W, substitutional Bi atom, 1 in 32 / DFT (r2SCAN) (remark: doubtful) / substitution energy: 3.7 eV
Sc2AsSb [P63/mmc], Bi incorporated on the Sb sublattice, 1 in 8 / DFT (r2SCAN) / substitution energy: 0.6 eV
Ni5Cu3In4 [P3m1], Pd substituting for Cu (next to 5 In and 9 Ni), 1 in 9 / GAM (remark: doubtful: it includes the strain energy of another functional's geometry) / substitution energy: -0.6 eV
VCo6Ge [P4/mmm], Si incorporated on the Ge sublattice, 1 in 4 / DFT (r2SCAN) (remark: doubtful) / substitution energy: -0.7 eV
V3Ag2SbS6 [P31m], P incorporated on the S sublattice (3-fold site), 1 in 18 / r2SCAN-L (remark: doubtful: it includes the strain energy of another functional's geometry) / substitution energy: 1.3 eV
W2Ir3Zn [P4/mmm], Cd incorporated on the Zn sublattice, 1 in 4 / DFT (r2SCAN) / substitution energy: 1.1 eV
B4PAs2Sb [Pmm2], N substituting for P, 1 in 8 / DFT-PBEsol / substitution energy: 2.1 eV
epsilon-Ti2N [P42/mnm], In substituting for Ti, 1 in 16 / vdW-DF3-opt1 (remark: doubtful: it includes the strain energy of another functional's geometry) / substitution energy: 3.8 eV
Mn3Al9Si [P63/mmc], Ga substituting for Al (13-fold site), 1 in 18 / r2SCAN+rVV10 / substitution energy: 0.3 eV
Y2TeS [P63/mmc], Se incorporated on the S sublattice, 1 in 8 / rVV10 (remark: doubtful: it includes the strain energy of another functional's geometry) / substitution energy: 0.8 eV
NbS [P3m1], Re incorporated on the Nb sublattice, 1 in 18 / DFT-PBEsol / substitution energy: 3.0 eV
AgCu [P4mm], Li substituting for Ag (site 2 of 5), 1 in 20 / DFT (r2SCAN) / substitution energy: -0.4 eV
Zn7Se5Te2 [R3m], Cl incorporated on the Se sublattice (site 2 of 5), 1 in 15 / PET-OMat-S (machine-learned potential) / substitution energy: 0.4 eV
Ca5In [P4/mmm], Ag incorporated on the In sublattice, 1 in 4 / DFT (LDA) / substitution energy: 0.6 eV
CaNi4Ga8 [C2/m], Cd incorporated on the Ga sublattice (site 3 of 4), 1 in 16 / N12 (remark: doubtful: it includes the strain energy of another functional's geometry) / substitution energy: 1.0 eV
titanite-type CaGe2O5 [C2/c], Nb incorporated on the Ge sublattice (6-fold site), 1 in 8 / DFT (r2SCAN) / substitution energy: -2.6 eV
Na2BSO4F3 [P-1], Pb incorporated on the Na sublattice (next to 3 F and 3 O), 1 in 8 / optPBE-vdW (remark: doubtful: it includes the strain energy of another functional's geometry) / substitution energy: 4.7 eV
ScInGe2O7 [C2], Zr substituting for Sc, 1 in 4 / SevenNet-l3i5 (machine-learned potential) / substitution energy: 0.3 eV
Ti4Pt4GeSi3 [I-42m], Pb incorporated on the Si sublattice (site 2 of 2), 1 in 6 / DFT-PBEsol / substitution energy: 1.8 eV
Ba2TaRuO6 [Cmmm], F incorporated on the O sublattice (next to 2 Ru), 1 in 18 / DFT (LDA) (remark: doubtful: it includes the strain energy of another functional's geometry) / substitution energy: -0.1 eV
cubic Hf3N4 [I-43d], Ir incorporated on the Hf sublattice, 1 in 12 / MACE-MPA-0 (machine-learned potential) / substitution energy: 6.6 eV
AgHg2InTe4 [I-42m], Sb incorporated on the Te sublattice, 1 in 16 / r2SCAN+D3(BJ) (remark: doubtful: it includes the strain energy of another functional's geometry) / substitution energy: 1.0 eV
Mg2LaTaN4 [Pmn21], P incorporated on the N sublattice (site 1 of 3), 1 in 16 / PET-MAD-S 1.6 (machine-learned potential) / substitution energy: 1.2 eV
MnBi2GeS6 [R3], Cd substituting for Bi (site 1 of 2), 1 in 6 / DFT (r2SCAN) (remark: not the ground state; doubtful: the run may have ended in a false, metastable or unconverged electronic or spin state) / substitution energy: -0.2 eV